{"compound": "sodium yttrium bismuth selenide (Na3Y2BiSe6)", "space_group": "C2/m, No. 12", "method": "r2SCAN shifted to the HSE06 gap + spin-orbit coupling", "n(589 nm, E ⊥ ab)": 2.73, "RI at 589 nm (along b)": 2.99, "n_a(589 nm)": 2.99}
{"compound": "barium tungsten oxide (Ba3W2O9)", "space_group": "R-3c, No. 167", "method": "r2SCAN shifted to the HSE06 gap", "refractive index at 589 nm (E ⊥ c)": 2.11, "real part of the refractive index for E ∥ c at 589 nm": 2.00}